Within rev-vdW-DF2//r²SCAN+rVV10, octafluorocyclobutane adsorbed on bare α-quartz SiO2(0001), closed by siloxane bridges (intact molecule, surface coverage 0.70 nm^-2) (remark: not checked against measurements) is found to have an adsorption energy, defined as E(adsorbate/surface) − E(surface) − E(free adsorbate) of -0.24 eV.
RhCl(CO)2* on O-precovered Rh(111), 6.0 O nm⁻² (surface cell area 1.01 nm²) was studied in rev-vdW-DF2 (remark: this method missed its lab check on clean surfaces), where its energy of adsorption (negative = exothermic) equals -2.50 eV and its adsorption energy difference from the bare surface (positive if weaker) equals 1.07 eV.
MoOCl3 adsorbed on the Mo/N-terminated (001) surface of β-Mo2N was studied in optB88-vdW//rev-vdW-DF2 (remark: the same calculation in rev-vdW-DF2 missed its lab check), where its energy of adsorption (negative = exothermic) equals -5.65 eV and its formation energy relative to Mo(s), HCl(g), H2O(g) and H2(g) equals -6.41 eV.
Within vdW-DF2, SiH3(NEt2) adsorbed on bare cubic TaN(100), distorted (intact molecule, surface coverage 0.65 nm^-2) (remark: the same calculation in r2SCAN+rVV10 missed its lab check; the clean slab has a lower form in this method; the thin slab distorts; the surface is metastable, as it has a lower form; at best metastable, as a reacted form is lower in r2SCAN+rVV10) is found to have an adsorption energy, defined as E(adsorbate/surface) − E(surface) − E(free adsorbate) of -1.11 eV.
atomic Cl adsorbed on Si-terminated tetragonal MoSi2(112) precovered with 3.2 Cl per nm² (surface cell area 1.24 nm²) was studied in r²SCAN+rVV10//rev-vdW-DF2 (remark: the same calculation in rev-vdW-DF2 missed its lab check on clean surfaces), where its energy of adsorption (negative = exothermic) equals -3.53 eV and its adsorption energy difference from the bare surface (positive if weaker) equals 0.35 eV.
NH2 adsorbed on TiN(111) with a full monolayer of NH at the next N lattice sites (intact molecule, surface coverage 1.08 nm^-2) was studied in vdW-DF2 (remark: not checked against measurements; an idealized termination; at best metastable, as a reacted form is lower in r2SCAN+rVV10; a bond of the surface opens), where its adsorption energy, defined as E(adsorbate/surface) − E(surface) − E(free adsorbate) equals -2.22 eV.
Within HSE06-D3//r²SCAN+rVV10, Hf(NMe2)4 adsorbed on bare amorphous InGaZnO4 (intact molecule, surface coverage 0.86 nm^-2) (remark: not checked against measurements; partly dissociated, with a bond stretched by over 18%; one small patch, and a learned potential made the glass) is found to have an adsorption energy, defined as E(adsorbate/surface) − E(surface) − E(free adsorbate) of -4.24 eV.
Within optB88-vdW//rev-vdW-DF2, MoO2(acac)2 adsorbed on Mo(110) precovered with 4.6 H per nm² (1.75 nm² cell, acac: acetylacetonate) (remark: the same calculation in rev-vdW-DF2 missed its lab check on clean surfaces; an adsorbed state may be short-lived) is found to have an energy of adsorption (negative = exothermic) of -5.79 eV and an adsorption energy difference from the bare surface (positive if weaker) of 0.16 eV.
Within optB88-vdW//rev-vdW-DF2, SiH4 adsorbed on Co/Si-terminated CoSi(100) (remark: the same calculation in rev-vdW-DF2 missed its lab check) is found to have an energy of adsorption (negative = exothermic) of -0.95 eV.
Within rev-vdW-DF2, HN(CH3)2 adsorbed on Si-terminated ZrSi2(021) (axes c < a < b) (remark: this method missed its lab check) is found to have an energy of adsorption (negative = exothermic) of -1.06 eV and a formation energy taking CH4(g), NH3(g) and H2(g) as reference states of 0.83 eV.
HBr/Ti(0001), clean surface (intact molecule, surface coverage 0.84 nm^-2) was studied in vdW-DF2 (remark: the same calculation in r2SCAN+rVV10 missed its lab check; at best metastable, as a reacted form is lower in r2SCAN+rVV10), where its adsorption energy, defined as E(adsorbate/surface) − E(surface) − E(free adsorbate) equals -0.31 eV.
GaEt3 adsorbed on Si(100)-(2×1), with one OH and one H on each dimer, and every OH on the same side of the row (coverage 0.85 per nm², intact) was studied in r²SCAN+rVV10 (remark: not checked against measurements), where its adsorption energy, defined as E(adsorbate/surface) − E(surface) − E(free adsorbate) equals -1.02 eV.
Al(CH3)3 on the Al/Ni-terminated (110) facet of NiAl after preadsorption of 3.7 Cp rings per nm² (surface cell area 1.64 nm²) was studied in optB88-vdW//rev-vdW-DF2 (remark: the same calculation in rev-vdW-DF2 missed its lab check on clean surfaces; it may split as it lands), where its energy of adsorption (negative = exothermic) equals -0.83 eV.
CH4 adsorbed on Ru(0001), with a quarter layer of O in hcp hollows (2×2) (coverage 0.99 per nm², intact) was studied in rev-vdW-DF2 (remark: not checked against measurements), where its adsorption energy, defined as E(adsorbate/surface) − E(surface) − E(free adsorbate) equals -0.26 eV.
SiMe2(NMe2)2 adsorbed on bare anatase TiO2(101) (coverage 0.86 per nm², intact) was studied in RPBE-D3//r²SCAN+rVV10 (remark: not checked against measurements), where its adsorption energy, defined as E(adsorbate/surface) − E(surface) − E(free adsorbate) equals -1.42 eV.
surface-bound HN(CH3)2 on silicon-terminated NiSi2(111) was studied in RPBE//rev-vdW-DF2 (remark: the same calculation in rev-vdW-DF2 missed its lab check), where its energy of adsorption (negative = exothermic) equals -0.39 eV and its formation energy taking CH4(g), NH3(g) and H2(g) as reference states equals 1.80 eV.
ZnMe2 adsorbed on amorphous Al2O3 with 7.2 OH per nm² (intact molecule, surface coverage 0.90 nm^-2) was studied in r²SCAN+rVV10 (remark: not checked against measurements; one small patch, and a learned potential made the glass; the surface is metastable, as it has a lower form), where its adsorption energy, defined as E(adsorbate/surface) − E(surface) − E(free adsorbate) equals -0.91 eV.
Within r²SCAN+rVV10//rev-vdW-DF2, CH3NCH2* on NiSi(010) (Ni/Si termination, cell with b < a < c) (remark: the same calculation in rev-vdW-DF2 missed its lab check) is found to have an energy of adsorption (negative = exothermic) of -2.83 eV and a formation energy taking CH4(g), NH3(g) and H2(g) as reference states of 0.66 eV.
Within ωB97M-V//r²SCAN+rVV10, hexafluoroacetylacetone (enol) adsorbed on bare Si0.5Ge0.5(100), with buckled dimers (p(2×2)) (intact molecule, surface coverage 0.82 nm^-2) (remark: the same calculation in r2SCAN+rVV10 missed its lab check; one random arrangement of the alloy) is found to have an adsorption energy, defined as E(adsorbate/surface) − E(surface) − E(free adsorbate) of -3.00 eV.
Within RPA@PBEsol//r²SCAN+rVV10, adsorbed MoOCl4 on amorphous HfO2 at an OH coverage of 6.7 groups per nm² (intact molecule, surface coverage 0.84 nm^-2) (remark: not checked against measurements; one small patch, and a learned potential made the glass; at best metastable, as a reacted form is lower in r2SCAN+rVV10; a bond of the surface opens) is found to have an adsorption energy, defined as E(adsorbate/surface) − E(surface) − E(free adsorbate) of -1.88 eV.
Within rev-vdW-DF2, bromine atom bound to the bare cobalt(0001) surface (adsorbate surface density 1.19 × 10¹⁸ m⁻²) (remark: the same calculation in r2SCAN+rVV10 missed its lab check) is found to have an adsorption energy, defined as E(adsorbate/surface) − E(surface) − E(free adsorbate) of -3.45 eV and an adsorption energy relative to ½ Br2 of -2.21 eV.
Within r²SCAN+rVV10, EtSH adsorbed on hydroxylated bixbyite Y2O3(111), with 3.1 bridging OH per nm² (intact molecule, surface coverage 0.52 nm^-2) (remark: not checked against measurements; at best metastable, as a reacted form is lower in r2SCAN+rVV10) is found to have an adsorption energy, defined as E(adsorbate/surface) − E(surface) − E(free adsorbate) of -0.84 eV.
Within rev-vdW-DF2//r²SCAN+rVV10, SiH4 on the fluorinated (0001) surface of wurtzite ZnO, bridging F density 5.6 nm⁻² (intact molecule, surface coverage 0.92 nm^-2) (remark: not checked against measurements; the slab has an unscreened polarization field; a bond of the surface opens) is found to have an adsorption energy, defined as E(adsorbate/surface) − E(surface) − E(free adsorbate) of -0.23 eV.
Al(CH3)3 adsorbed on Al-terminated θ-CuAl2(001) precovered with 6.8 CH3 per nm² (1.46 nm² cell) was studied in optB88-vdW//rev-vdW-DF2 (remark: the same calculation in rev-vdW-DF2 missed its lab check on clean surfaces; the surface itself rearranges), where its energy of adsorption (negative = exothermic) equals -0.65 eV.